formula, symmetry, theory, remark, mixing enthalpy with respect to Pm-3m La3AlC and Pm-3m La3InC [meV per atom]
La6AlInC2, Fm-3m, DFT (LDA), doubtful: the cell and its end members may not have kept one structure, 0.256